PBEsol predicts that the (1 0 0) face of In₂AlN₃ [I4̄m2] (film 5.1 angstroms in thickness) has an ionization potential (IP) of 5.14 eV.
LDA gives the (010) surface of MgSe2 [C2/m] (8.9 Å film) an ionization potential (IP) of 5.16 eV.
vdW-DF3-opt2 gives the (0 1 0) face of Ge₂SeTe [Cm] (film 6.1 angstroms in thickness) an ionization potential (IP) of 5.26 eV.
BLYP gives Te_I (site 2 of 2) in a sheet of Bi₂SSeI₂ (substituted fraction x = 1/12) (remark: doubtful) an ionization potential (IP) of 5.74 eV.
HSE06@PBE gives the (11-20) surface of LiBC [P63/mmc] (4.1 Å film) an ionization potential (IP) of 4.14 eV.
PBEsol predicts that a (010) film of SrWO4 (about 12 Å thick (on the ordered crystal's own axes), with Se for the outermost O) has an ionization potential (IP) of 5.66 eV.
HISS gives the (1 1 0) face of Mg₂GeSiN₄ [Pmn2₁] (film 8.4 angstroms in thickness) an ionization potential (IP) of 5.50 eV.
HSE06 predicts that the (100) surface of UO3 [P212121] (7.8 Å film) has an ionization potential (IP) of 8.08 eV.